* O-vacancy defect with NH added, near the a-SiO₂/a-InGaZnO₄ heterointerface, d_int = 6.4 Å (in a-InGaZnO₄, from interface #1): TASK (remark: one site in one model; shallow levels aren't counted; the passivant doesn't stay bonded at the defect; includes a wider rearrangement of the stack) stable charge with the Fermi level at the VBM of amorphous InGaZnO4 4 e, stable charge with the Fermi level at the CBM of amorphous InGaZnO4 0.00 e